r2SCAN predicts that ScZr3Sn2 (P-4m2) has a modulus of rigidity (G) of 43.5 GPa, a modulus of elasticity in tension of 114 GPa, a Poisson's ratio of 0.31, a D_calc of 6.65 g cm⁻³, a bulk modulus −V(∂P/∂V) of 97.6 GPa and a universal anisotropic index of 1.6.
r2SCAN predicts that MgHf2Pt2 (P4/mbm) has a modulus of rigidity (G) of 49.7 GPa, a modulus of elasticity in tension of 135 GPa, a Poisson's ratio of 0.35, a D_calc of 13.4 g cm⁻³, a bulk modulus −V(∂P/∂V) of 152 GPa and a universal anisotropic index of 0.49.
r2SCAN predicts that V3Fe2Ga2 (R-3m) has a modulus of rigidity (G) of 71.2 GPa, a modulus of elasticity in tension of 180 GPa, a Poisson's ratio of 0.26, a D_calc of 7.44 g cm⁻³, a bulk modulus −V(∂P/∂V) of 128 GPa and a universal anisotropic index of 2.2.
r2SCAN predicts that ordered Mg0.25Zn0.75Pt (I4/mmm) has a modulus of rigidity (G) of 71.0 GPa, a modulus of elasticity in tension of 188 GPa, a Poisson's ratio of 0.33, a D_calc of 14.4 g cm⁻³, a bulk modulus −V(∂P/∂V) of 179 GPa and a universal anisotropic index of 0.76.
r2SCAN+rVV10 gives La2PI2 (P-3m1) a modulus of rigidity (G) of 15.0 GPa, a modulus of elasticity in tension of 38.1 GPa, a Poisson's ratio of 0.27, a D_calc of 5.29 g cm⁻³, a bulk modulus −V(∂P/∂V) of 26.3 GPa and a universal anisotropic index of 1.0.
r2SCAN predicts that MgHf4Zn5 (P4/mmm) has a modulus of rigidity (G) of 43.9 GPa, a modulus of elasticity in tension of 116 GPa, a Poisson's ratio of 0.32, a D_calc of 10.1 g cm⁻³, a bulk modulus −V(∂P/∂V) of 105 GPa and a universal anisotropic index of 2.3.
r2SCAN+rVV10 gives MnAl2Te4 (I-42m) a modulus of rigidity (G) of 17.5 GPa, a modulus of elasticity in tension of 44.9 GPa, a Poisson's ratio of 0.28, a D_calc of 4.70 g cm⁻³, a bulk modulus −V(∂P/∂V) of 34.2 GPa and a universal anisotropic index of 1.2.
r2SCAN predicts that Na4CaSi2Se6 (C2) has a modulus of rigidity (G) of 18.5 GPa, a modulus of elasticity in tension of 45.4 GPa, a Poisson's ratio of 0.23, a D_calc of 3.41 g cm⁻³, a bulk modulus −V(∂P/∂V) of 27.6 GPa and a universal anisotropic index of 0.17.
r2SCAN gives Sc4GaSiO (Cmcm) a modulus of rigidity (G) of 58.7 GPa, a modulus of elasticity in tension of 147 GPa, a Poisson's ratio of 0.25, a D_calc of 3.84 g cm⁻³, a bulk modulus −V(∂P/∂V) of 98.7 GPa and a universal anisotropic index of 0.37.
r2SCAN+rVV10 predicts that Ca2NiSi (R3m) has a modulus of rigidity (G) of 15.2 GPa, a modulus of elasticity in tension of 39.8 GPa, a Poisson's ratio of 0.31, a D_calc of 2.66 g cm⁻³, a bulk modulus −V(∂P/∂V) of 32.2 GPa and a universal anisotropic index of 3.9.
When NaBaP3O9·3H2O (P-1) is measured, the density is 2.771 g/cm³ (single crystal, X-ray density). r2SCAN gives NaBaP3O9·3H2O (P-1) a modulus of rigidity (G) of 15.1 GPa, a modulus of elasticity in tension of 38.8 GPa, a Poisson's ratio of 0.29, a D_calc of 2.75 g cm⁻³, a bulk modulus −V(∂P/∂V) of 28.6 GPa and a universal anisotropic index of 0.84.
r2SCAN gives ZrTi2ZnC (P4/mmm) a modulus of rigidity (G) of 105 GPa, a modulus of elasticity in tension of 254 GPa, a Poisson's ratio of 0.22, a D_calc of 5.61 g cm⁻³, a bulk modulus −V(∂P/∂V) of 149 GPa and a universal anisotropic index of 0.30.